cesium rubidium indium bromide (CsRbInBr5) in No. 47 by HSE -> avg. distance from Rb to its 10 NNs 3.857 Å
CsRb5Au2C8N8 in No. 1 by r²SCAN -> avg. distance from Rb to its 10 NNs 3.256 Å